DFT results

crystal; symmetry; method; refractive index; birefringence; experiment
ZnS2; Pa-3, cubic; r²SCAN, of the electrons alone; 2.746; 0.000; -
Bi2ZnPdO6; P2_1/c, monoclinic; r²SCAN, of the electrons alone, at long wavelengths; 2.970; 0.323; -
Sr2TiGeO6; P4/mmm; r²SCAN, of the electrons alone, at long wavelengths; 2.206; 0.041; -
BAsO3; Cc, monoclinic; r²SCAN, of the electrons alone, at long wavelengths; 1.773; 0.048; -
KAlSi2O6; C2; r²SCAN, of the electrons alone, at long wavelengths; 1.484; 0.003; KAlSi2O6 (leucite, I41/a): refractive index 1.5085 (at 589 nm), size of the birefringence 0.001 (at 589 nm, approximate)
Li2HgO2; I4/mmm, tetragonal; r²SCAN, of the electrons alone, at long wavelengths; 1.833; 0.279; -
alpha-Bi2O2(SeO3); Aem2; HSE06, of the electrons alone, at long wavelengths; 2.063; 0.131; -
Y2BiPa3O12; Cmmm, orthorhombic; r²SCAN, of the electrons alone, at long wavelengths; 2.340; 0.050; -
TlAlF4; I4/mcm, tetragonal; r²SCAN, of the electrons alone, at long wavelengths; 1.657; 0.111; -
CsScO2; R3m, rhombohedral; r²SCAN, of the electrons alone, at long wavelengths; 2.054; 0.074; -
Cd(N3)2; R-3m, rhombohedral; r²SCAN, of the electrons alone, at long wavelengths; 1.860; 0.706; -
Na2Li4Br3Cl3; Cm, monoclinic; r²SCAN, of the electrons alone, at long wavelengths; 1.553; 0.014; -
Li3NbO4; P6_3mc, hexagonal; r²SCAN, of the electrons alone, at long wavelengths; 1.743; 0.071; -
MgAs2O6; P-31m, trigonal; r²SCAN, of the electrons alone; 1.857; 0.204; -
Cs2NaAlSb2; Ibam, orthorhombic; r²SCAN, of the electrons alone, at long wavelengths; 2.555; 0.442; -
RbYS2; R-3m, rhombohedral; r²SCAN, of the electrons alone, at long wavelengths; 2.100; 0.206; -
LiTlMoO4; R3, rhombohedral; r²SCAN, of the electrons alone, at long wavelengths; 1.799; 0.029; -
Na3Sc(BO3)2; Pnnm, orthorhombic; r²SCAN, of the electrons alone, at long wavelengths; 1.668; 0.084; -
NaZnVO4; I-4, tetragonal; r²SCAN, of the electrons alone, at long wavelengths; 1.750; 0.050; -
CsLuF4; P2_1/c, monoclinic; r²SCAN, of the electrons alone, at long wavelengths; 1.477; 0.008; -
ZrIrSb; F-43m, cubic; r²SCAN, of the electrons alone; 3.831; 0.000; -
2H-WSeS; P6_3mc, hexagonal; r²SCAN, of the electrons alone; 3.258; 1.431; -
PbB2O4; R-3; r²SCAN, of the electrons alone, at long wavelengths; 1.843; 0.123; -
K2Hf(BO3)2; R-3m, rhombohedral; r²SCAN, of the electrons alone, at long wavelengths; 1.721; 0.150; -
K2MgZrO4; C2/m, monoclinic; r²SCAN, of the electrons alone, at long wavelengths; 1.838; 0.130; -
Na2PbSCl2; I4/mmm, tetragonal; r²SCAN, of the electrons alone, at long wavelengths; 2.416; 0.844; -
BaSr2SiO5; I4/mcm, tetragonal; r²SCAN, of the electrons alone, at long wavelengths; 1.835; 0.016; -
LiThCuAs2; P3m1, trigonal; r²SCAN, of the electrons alone, at long wavelengths; 3.792; 0.129; -
Na3SbSeS3; R3m, rhombohedral; r²SCAN, of the electrons alone, at long wavelengths; 2.133; 0.079; -
Ca2HfZrN4; R-3m; r²SCAN, of the electrons alone, at long wavelengths; 2.890; 0.286; -
calcite-type AlBO3; R-3c, rhombohedral; r²SCAN, of the electrons alone, at long wavelengths; 1.742; 0.073; -
KAlF4; P4/mbm, tetragonal; r²SCAN, of the electrons alone, at long wavelengths; 1.393; 0.011; -